First-principles data

formula, space group, system, functional, remark, result
monoclinic hafnium oxide, -, "N–Al defect pair (N_O–Al_Hf), charge -1, spin 1/2, on the O site with 3 Hf at a mean 2.08 Å, about C1 symmetry, nucleus: O with 4 Hf at 2.12 to 2.27 Å, 3.03 Å from the atom with the most spin", hybrid DFT (HSE06), this charge is never the stable one, isotropic part of the ¹⁷O hyperfine tensor -5.06 MHz; A_dip(¹⁷O) (A∥ = A_iso + 2A_dip) -2.12 MHz; ¹⁷O nuclear quadrupole coupling e²Qq/h -0.62 MHz; EFG asymmetry (Vxx − Vyy)/Vzz 0.17; site spin magnetisation (Voronoi-cell integration) 0.013 electrons; integrated s spin density inside the atomic PAW sphere 0.001 electrons
alpha-quartz silica, P3₂21, "C–Al defect pair (C_Si–Al_Si), charge 0, spin 1/2, about C1 symmetry, nucleus: O with 2 Si at 1.61 to 1.62 Å, 2.53 Å from the atom with the most spin", r²SCAN on HSE06 geometries, in a test radical the isotropic part was over 25% off the all-electron value, isotropic part of the ¹⁷O hyperfine tensor -18.0 MHz; A_dip(¹⁷O) (A∥ = A_iso + 2A_dip) -10.5 MHz
alpha-alumina, R-3c, "vacancy–C defect pair (V_O–C_O), charge -1, spin 1/2, about C1 symmetry, nucleus: O with 4 Al at 1.86 to 1.97 Å, 1.86 Å from the atom with the most spin", PBEsol on HSE06 geometries, -, isotropic part of the ¹⁷O hyperfine tensor -19.6 MHz; A_dip(¹⁷O) (A∥ = A_iso + 2A_dip) -3.34 MHz; ¹⁷O nuclear quadrupole coupling e²Qq/h 2.14 MHz; site spin magnetisation (Voronoi-cell integration) 0.026 electrons